DFT results

[rev-vdW-DF2] H loss from cyclo[C(CH2CH3)CH2CH2CH2CH]* to the surface, giving cyclo[C(CH2CH3)CH2CH2CHCH]* + H*, on Ru(10-11) (remark: not checked against measurements): ΔE_rxn (species adsorbed separately) = -0.67 eV
[RPBE//rev-vdW-DF2] the reaction Al(CH3)Br* → Al(CH3)* + Br* on Mo(111) (remark: this method puts whole depositions too far uphill): ΔE_rxn (species adsorbed separately) = -0.29 eV